Simulation summary

Calculations on the (1 3 1) surface plane of orthorhombic intermetallic WIr<sub>2</sub> (No. 63) with r2SCAN yield a work function φ of 5.11 eV.
With r2SCAN, we obtain for the (2 0 -1) surface plane of monoclinic intermetallic Co<sub>5</sub>Ir<sub>2</sub> (No. 12) a work function φ of 4.41 eV.
With r2SCAN, we obtain for the (0 1 1) surface plane of orthorhombic lanthanum indium nitride La<sub>3</sub>InN (No. 63) a work function φ of 2.67 eV.
With vdW-DF3-opt2, we obtain for the (0001) surface plane of trigonal yttrium carbide Y<sub>3</sub>C<sub>2</sub> (No. 164) a work function φ of 3.60 eV.
Calculations on the (3 0 1) surface plane of σ-PtNb<sub>2</sub> with r2SCAN yield a work function φ of 3.86 eV.
Calculations on the (1 1 3) surface plane of tetragonal intermetallic TaNbAl<sub>6</sub> (No. 123) with r2SCAN yield a work function φ of 4.24 eV.
With r2SCAN+rVV10, we obtain for the (1 0 1) surface plane of tetragonal calcium lanthanum tin nitride Ca<sub>2</sub>LaSnN (No. 123) a work function φ of 1.96 eV.
Calculations on the (1 2 0) surface plane of orthorhombic scandium titanium germanide Sc<sub>2</sub>Ti<sub>3</sub>Ge<sub>4</sub> (No. 62) with r2SCAN yield a work function φ of 3.95 eV.
Calculations on the (201) surface of Hf2Be2Ga (P4/mbm) with r2SCAN yield a work function φ of 4.14 eV.
With r2SCAN+rVV10, we obtain for the (1 0 5) surface plane of tetragonal calcium yttrium oxide CaY<sub>2</sub>O<sub>2</sub> (No. 139) a work function φ of 3.04 eV.
Calculations on the (10-17) surface plane of rhombohedral neodymium gallium telluride Nd<sub>2</sub>Ga<sub>2</sub>Te (No. 166) with r2SCAN yield a work function φ of 3.33 eV.
Calculations on the (3 3 1) surface plane of Heusler SnFeCo<sub>2</sub> (No. 225) with r2SCAN yield a work function φ of 4.29 eV.
Calculations on the (0 1 0) surface plane of orthorhombic scandium zirconium antimonide ScZr<sub>2</sub>Sb (No. 63) with r2SCAN yield a work function φ of 2.85 eV.
Calculations on the (110) surface of FeNi5Al2 (Cmmm) with r2SCAN yield a work function φ of 4.35 eV.
Calculations on the (02-21) surface plane of rhombohedral intermetallic CoNi (No. 166) with r2SCAN yield a work function φ of 4.69 eV.
With PBEsol, we obtain for the (11-20) surface plane of hexagonal intermetallic Ta<sub>2</sub>CuGa<sub>3</sub> (No. 194) a work function φ of 4.52 eV.